Simulation summary

Task: estimate the r2SCAN result for Tl on F-terminated diamond(111).
Answer: interface energy -5.38 J/m²

Task: estimate the r2SCAN+rVV10 result for AlGaN$_{2}$ (100) on CoSi$_{2}$ (110), which rearranged (remark: an idealized interface; this method failed its lab check).
Answer: inverse interface capacitance with relaxed ions 0.5 m²/F and added equivalent oxide thickness with relaxed ions 0.2 Å

Q: What does r2SCAN+rVV10 give for Pnma TiB(001) on R3m InSe(0001)?
A: The shortest distance across is 2.01 Å and the interface dipole is -1.33 eV.

Q: What does r2SCAN+rVV10 give for R-3m YOF(0001) on Pm-3m Na3OCl(100)?
A: The work of separation is 0.58 J/m², the shortest distance across is 2.19 Å and the interface dipole is 1.08 eV.

Q: What does r2SCAN+rVV10 give for ScPdSb (110) on La$_{2}$TiO$_{5}$ (001)?
A: The work of separation is 1.42 J/m², the shortest distance across is 2.01 Å and the interface dipole is 1.86 eV.

Q: What does r2SCAN+rVV10 with HSE06 band edges give for the Ag$_{2}$GeO$_{3}$ (001)/Zn$_{3}$Mo$_{2}$O$_{9}$ (10$\bar{2}$) heterointerface?
A: The valence offset (film less substrate) is 1.33 eV and the conduction offset (film less substrate) is -1.83 eV.

Task: estimate the r2SCAN+rVV10 result for BiO$_{2}$ (100) on LaInO$_{3}$ (110).
Answer: work of separation 1.03 J/m², shortest distance across 2.31 Å and interface dipole 0.63 eV

Q: What does r2SCAN+rVV10 give for Ir (001) on a La-terminated La$_{2}$SiO$_{5}$ (010) substrate (remark: this method failed a lab check: a work of adhesion's change between two substrates)?
A: The work of separation is 1.30 J/m², the work of adhesion (at most twice the metal's surface energy) is 1.30 J/m² and the contact angle is 129 degrees.

Task: estimate the r2SCAN+rVV10 with HSE06 band edges result for Pt$_{3}$Sn (111) on a quartz-type SiO$_{2}$ (0001) substrate.
Answer: electron barrier 2.94 eV

Q: What does HSE06 + spin-orbit coupling give for the Al$_{0.375}$Ga$_{0.625}$N/Al$_{0.5}$Ga$_{0.5}$N heterojunction grown on GaN(0001) (remark: this method failed a lab check: barrier for holes)?
A: The hole barrier from the first layer into the second is 0.076 eV.

Task: estimate the r2SCAN+rVV10 with HSE06 band edges result for Im-3m W(100) on Cmcm CaPtO3(011) (remark: this method failed a lab check: a barrier's change between two metals on one substrate).
Answer: electron barrier 1.40 eV and hole barrier 1.71 eV

Q: What does r2SCAN+rVV10 with HSE06 band edges give for Pbcn Mo2C(010) on I-42m Cu2ZnGeSe4(101) (remark: this method failed a lab check: a barrier's change between two metals on one substrate)?
A: The electron barrier is 0.15 eV and the hole barrier is 0.64 eV.

Task: estimate the HSE06 with r2SCAN's spin-orbit shift result for a ZrSeS/MoTeS heterobilayer.
Answer: calculated lower sheet's gap 1.490 eV and calculated upper sheet's gap 1.376 eV

Task: estimate the r2SCAN+rVV10 result for P63/m Nb3Te4(10-10) on Immm Na2PtO2(001).
Answer: shortest distance across 2.09 Å and interface dipole 2.01 eV

Task: estimate the r2SCAN+rVV10 result for Ni (111) on a PbWO$_{4}$ (101) substrate.
Answer: spacing 2.05 Å

Q: What does r2SCAN+rVV10 give for MgCu$_{2}$ (110) on KDyS$_{2}$ (10$\bar{1}$4)?
A: The shortest distance across is 2.22 Å and the interface dipole is 1.29 eV.

Task: estimate the r2SCAN+rVV10 result for LaLuO$_{3}$ (100) on Al (110) (remark: this method missed its lab check).
Answer: static permittivity of the film's bulk crystal along the normal 25.0 and electronic permittivity of the film's bulk crystal along the normal 4.44

Task: estimate the r2SCAN+rVV10 result for Bi$_{2}$O$_{2}$Se (103) on GaP (110).
Answer: work of separation 0.84 J/m², shortest distance across 1.64 Å and interface dipole -0.46 eV

Task: estimate the r2SCAN+rVV10 with HSE06 band edges result for the Ge$_{2}$As$_{2}$Te$_{5}$ (0001)/t-ZrO$_{2}$ (101) heterointerface.
Answer: valence offset (film less substrate) 3.18 eV and conduction offset (film less substrate) -2.06 eV

Task: estimate the r2SCAN+rVV10 with HSE06 band edges result for Fm-3m NdSb(100) on F-43m CdS(110) (remark: this method failed a lab check: a barrier's change between two metals on one substrate; 4f levels left out).
Answer: electron barrier 0.09 eV and hole barrier 2.02 eV

Task: estimate the r2SCAN+rVV10 with HSE06 band edges result for the InSb (110)/tetragonal PbTiO$_{3}$ (100) heterointerface.
Answer: valence offset (film less substrate) 1.56 eV and conduction offset (film less substrate) -1.21 eV

Task: estimate the r2SCAN+rVV10 result for TaB$_{2}$ (10$\bar{1}$1) on rhombohedral GeTe (11$\bar{2}$0) (remark: this method failed a lab check: work of separation).
Answer: work of separation 1.21 J/m²

Task: estimate the r2SCAN+rVV10 with HSE06 band edges result for Fm-3m ScSb(100) on F-43m AlP(110) (remark: this method failed a lab check: a barrier's change between two metals on one substrate).
Answer: electron barrier 0.61 eV and hole barrier 1.65 eV

Task: estimate the HSE06 result for the ZnTe (110)/CdZnTe$_{2}$ (100) [zincblende (110)] heterointerface, fit 4 (remark: this method missed its lab check).
Answer: valence offset (film less substrate) -0.33 eV and conduction offset (film less substrate) 0.18 eV

Q: What does r2SCAN+rVV10 give for AgLaOS (001) on BaMoO$_{4}$ (001)?
A: The work of separation is 0.73 J/m², the shortest distance across is 2.32 Å and the interface dipole is 0.19 eV.

Q: What does r2SCAN with hybrid band edges give for amorphous Zr0.6Al0.4O1.1N0.47 on GaN (remark: a learned potential made the glass; this method failed a lab check: barrier for electrons)?
A: The electron barrier is 0.789 eV.

Task: estimate the r2SCAN with HSE06 band edges result for the InAs (001)/Ru interface (remark: this method failed a lab check: a barrier's change between two contacts on one III–V crystal; this method failed a lab check: a barrier's change between two nitrides or other such compounds on Si or Ge).
Answer: electron barrier -0.33 eV and hole barrier 0.58 eV

Q: What does r2SCAN+rVV10 give for R-3m KDyS2(10-14) on Pm-3m CsBr(110)?
A: The work of separation is 0.38 J/m², the shortest distance across is 3.11 Å and the interface dipole is 0.67 eV.

Task: estimate the r2SCAN+rVV10 result for Ti (0001) on a polar orthorhombic hafnia-type ZrO$_{2}$ (210) substrate.
Answer: spacing 1.27 Å

Task: estimate the r2SCAN with hybrid band edges result for amorphous Pr1O1.29N0.14 on 4H-SiC (remark: a learned potential made the glass; this method failed a lab check: barrier for electrons; 4f levels left out).
Answer: electron barrier -0.341 eV

Task: estimate the HSE06 + spin-orbit coupling result for the AlAs$_{0.8125}$P$_{0.1875}$/In$_{0.4375}$Al$_{0.5625}$As$_{0.125}$P$_{0.875}$ heterojunction grown on GaAs(001).
Answer: electron barrier from the first layer into the second 0.084 eV, hole barrier from the first layer into the second 0.067 eV, calculated first layer's gap 1.959 eV and calculated second layer's gap 2.110 eV

Q: What does r2SCAN+rVV10 give for CaF$_{2}$ (111) on ML GaSe (remark: this method missed its lab check)?
A: The electronic permittivity of the film along the normal is 2.21.